DFT results

a bilayer of GaSe-type Ga2SSe (S-Ga-Ga-Se from the bottom) on GaS in AbbA BaaB stacking (sites lettered from the bottom, anions in capitals, strained to a common lattice) was studied in rev-vdW-DF2 (remark: not checked against measurements), where its potential step (top vacuum minus bottom vacuum) equals 250.2 mV, its interlayer C-mode frequency (rigid-layer approximation) equals 14.7 cm^-1 and its rigid-layer compressional mode frequency equals 29.6 cm^-1.